DFT results

When AgPd5Cd2 [I4/mmm] is calculated with r²SCAN, the E_f is -0.27 eV atom⁻¹. When platinum at the rhodium position (next to 12 Ir) in Ir7Rh3 [P-1] (site fraction 1/9) is calculated with optB88-vdW, the density of states within about 0.4 eV of the Fermi energy is 1.094 states/eV per atom. When In3Al3P5Sb [P3m1] is calculated with r2SCAN+SOC, the density of states within about 0.4 eV of the Fermi energy is 0.067 states/eV per atom. We ran PBEsol on BaZnSe2 [Pnma] and found that its calculated band gap is 1.76 eV. When a (100)-oriented film of Zr4PtCu (around 10 angstroms thick, outermost zirconium swapped out for hafnium) is calculated with MS-B86bl, the calculated band gap is 0.00 eV. We ran LDA on Rb2SrZn2Se2S2 [Cm] (remark: doubtful: it includes the strain energy of another functional's geometry) and found that its mixing energy relative to Rb2SrZn2S4 and Rb2SrZn2Se4 in the C2/m structure is 4.287 meV per atom. When a neutral Rh-on-Au antisite (14-fold site) in Ca4RhAu3 [R-3m] (32-atom cell) is calculated with r²SCAN, the average outward breathing displacement of the defect's nearest neighbours is -0.050 Å and the maximum host-atom displacement is 0.100 Å. We ran HSE06 on ordered Mg0.25Zn0.75S0.5Se0.5 [R3m] and found that its calculated maximum gap around the Fermi energy is 2.647 eV and its calculated occupied-unoccupied gap is 2.647 eV. We ran PBEsol on ThTlTe2Br [P2_1/m] and found that its transverse acoustic velocity vT in polycrystalline form is 1.215 km/s and its Debye temperature from elastic constants is 120.0 K. When a 2D sheet of NiO2 [P6_3mc] (1 layer thick) is calculated with rVV10, the cleavage energy Ecl is 0.43 J/m2. We ran PBEsol+DMFT on Fe2CoNi4 [R3m] and found that its largest long-lived d-shell local moment in the paramagnetic state is 1.820 μB and its maximum equal-time d-shell moment is 2.381 μB. When nickel at the iridium position in ordered Sr0.5Ca0.5IrSi [P4mm] (site fraction 1/8) is calculated with vdW-DF-cx, the density of states within about 0.4 eV of the Fermi energy is 0.499 states/eV per atom.